crystal; space group; system; theory; result
Pd3Sn; P63/mmc; constrained to the Ni3Sn lattice; r2SCAN; density of states within about 0.2 eV of the Fermi energy 0.248 states/eV per atom
BiLi4NiO6; C2/c; -; r2SCAN; maximum spin magnetic moment on a single atom 0.890 μ_B
Ag2SSe3SiZn; Cm; -; r2SCAN; volume 23.2 A^3/atom
Ba2HfO6Ta; P4/mmm; (110) plane strained biaxially by +1%; r2SCAN; out-of-plane strain normal to (110) -0.587 %
Hg4SSe2Te; P4mm; -; mTASK; density of states within about 0.2 eV of the Fermi energy 0.466 states/eV per atom
HfNiSi3; Cmmm; -; r2SCAN+rVV10; formation energy -0.56 eV per atom
UPt2Sn; P63/mmc; +2.4% biaxial strain in the (0001) plane; PBEsol; magnetic moment per atom 0.32 Bohr magnetons per atom
Pb3Sc2Cr2As2O5; I4/mmm; -; PBEsol; "ρ_calc 7.718 g/cm^3; avg. NN distance rNN 2.288 Å; lattice parameter a 4.058 Å; cell length c 27.31 Å; average Pb-site bond length (first coordination sphere) 2.812 Å"